Crystal & System & Functional & Remark & Result \\
\hline
hafnon (HfO$_4$Si) & point defect Vac$_{O}$, total spin moment of 1 μB in the -1 charge state and 0 μB in the -2 charge state & HSE06 hybrid DFT & one charge is never the lowest (negative U); the spin is unsure & ε(−/2−) − E$_v$ 6.30 eV; E$_c$ − ε(−/2−) 0.95 eV \\
Mg adatom on a freestanding h-BN monolayer & - & r2SCAN+rVV10 with spin–orbit coupling & such values missed their lab check & ε(+/0) − E$_v$ 0.88 eV; position of the +1/0 defect transition level relative to E$_{vac}$ -5.16 eV \\